First-principles data

Within DFT-r2SCAN, Ca3Pt6SiB2 (R-3m) is found to have a shortest Pt–B distance of 2.16 Å, a shortest Pt–Si distance of 2.64 Å, a shortest Ca–Pt distance of 3.08 Å and a shortest Ca–Ca bond length of 3.12 Å.

Rb3Y2PaTe6 (C2/m) was studied in r2SCAN+rVV10, where its mean Bader effective charge QB of Rb equals 0.77 e, its mean Bader effective charge QB of Y equals 1.85 e, its mean Bader effective charge QB of Pa equals 1.85 e and its mean Bader effective charge QB of Te equals -1.31 e.

Within DFT-r2SCAN, HoCr2Si2 (I4/mmm) is found to have a Ho 5d partial density of states at the Fermi level per eV per Ho atom of 0.41, a Cr 3d partial density of states at the Fermi level per eV per Cr atom of 0.57 and a Si 3p partial density of states at the Fermi level per eV per Si atom of 0.19.

Within DFT-r2SCAN, Bi4NbO8Br (Pbcn) is found to have a shortest Nb–O distance of 1.86 Å, a shortest Bi–O distance of 2.21 Å and a shortest Bi–Br distance of 3.45 Å.

Within r2SCAN+rVV10, Y8Ge3SbTe4 (R-3m) is found to have a modulus of rigidity of 44.0 GPa, an E-modulus of 108 GPa, a Poisson ratio of 0.23, a density of 5.80 g/cm³, a bulk modulus −V(∂P/∂V) of 66.5 GPa and a universal anisotropy factor AU of 0.66.

Within DFT-r2SCAN, NdAl3(BO3)4 (C2/c) (remark: 4f levels left out) is found to have a rate of change of the band gap with pressure of 6.3 meV/GPa, a calculated change in band gap per unit volumetric strain of -1.20 eV, a calculated direct-gap volume deformation potential aV of -1.20 eV and a bulk modulus −V(∂P/∂V) of 189 GPa.

UPuO4 (R-3m) was studied in r2SCAN+U, where its site-resolved magnetic moment (U) equals 1.61 μ_B and its site-resolved magnetic moment (Pu) equals 3.78 μ_B.

SrNiGe2Si (I4mm) was studied in DFT-r2SCAN, where its volume-normalised absorption cross-section of a small spherical particle in water over 400–700 nm equals 13 μm²/μm³ and its volume-normalised absorption cross-section of a small spherical particle in water over 700–1350 nm equals 6.0 μm²/μm³.

Within r2SCAN+U+rVV10, MgMn3Br8 (R-3m) is found to have a Vzz(Mg) of 0.091 ×10²¹ V/m², an electric field gradient asymmetry η at the magnesium nucleus of 0.00, a size of the Mg NMR quadrupolar coupling CQ of 0.439 MHz, a highest ν_NQR(Mg) of 0.132 MHz, a Vzz(Mn) of 0.37 ×10²¹ V/m² and an electric field gradient asymmetry η at the manganese nucleus of 0.25.

BaPdZn3 (Cmcm) was studied in DFT-r2SCAN, where its C11 equals 82.4 GPa, its C12 equals 46.7 GPa, its C13 equals 22.7 GPa, its C22 equals 85.6 GPa, its C23 equals 37.3 GPa and its C33 equals 91.3 GPa.

Within DFT-r2SCAN, NaPdF3 (P21/m) is found to have a shortest Pd–F distance of 1.97 Å and a shortest Na–F distance of 2.32 Å.

Ti3Fe4Al (P4/mmm) was studied in DFT-r2SCAN, where its mean Bader effective charge QB of Ti equals 1.29 e, its mean Bader effective charge QB of Fe equals -1.39 e and its mean Bader effective charge QB of Al equals 1.71 e.

Within r2SCAN+rVV10, AgUSe3 (R-3) is found to have a mean Bader effective charge QB of Ag of 0.44 e, a mean Bader effective charge QB of U of 1.97 e and a mean Bader effective charge QB of Se of -0.80 e.

Within DFT-r2SCAN, Sc3MgCu8 (P3m1) is found to have a CIELAB lightness of 80, an a* value of 3, a b* (CIELAB color) of 3 and a chroma (C*ab) of 5.

Within DFT-r2SCAN, Ag2As2O7 (C2/m) is found to have a modulus of rigidity of 29.4 GPa, an E-modulus of 78.2 GPa, a Poisson ratio of 0.33, a density of 5.16 g/cm³, a bulk modulus −V(∂P/∂V) of 63.7 GPa and a universal anisotropy factor AU of 2.6.

LaPd5Ga7 (Imm2) was studied in DFT-r2SCAN, where its optical dielectric constant (real part, 633 nm) equals -6.2 and its imaginary permittivity ε″ at 633 nm equals 19.

Within DFT-r2SCAN, SrLa7Cu3ZnO16 (P1) is found to have an antiferromagnetic transition temperature of 66 K, a MFA critical temperature Tc of 169 K, a ΘCW of 31 K and a spin-wave bandwidth of 402 meV.

Pd4Cu3Sb2 (C2/m) was studied in DFT-r2SCAN, where its C46 equals 0.8 GPa.

Within DFT-r2SCAN, NaAmO2 (I41/amd) is found to have an optical dielectric constant (real part, 633 nm) of 2.0 and an imaginary permittivity ε″ at 633 nm of 0.08.

Within DFT-r2SCAN, Ag6PuF12 (R-3) is found to have a net magnetic moment μ of 0.11 μB per atom.

Within DFT-HSE06, CaCu3(P2O7)2 (P21/c) is found to have a calculated direct gap Eg^dir of 3.92 eV.

Within DFT-HSE06, SrBiUO2 (I4mm) is found to have a calculated band gap Eg of 0.00 eV.

BaAgPuO5 (C2/c) was studied in r2SCAN+U, where its modulus of the Pu atomic spin moment with SO coupling equals 1.06 μ_B.

ScNb2Mn3 (P4/mmm) was studied in DFT-r2SCAN, where its worst-axis resistivity scaling figure of merit ρ0 × λ equals 31.5 ×10⁻¹⁶ Ω m² and its spin polarization P of the electric current equals 36 %.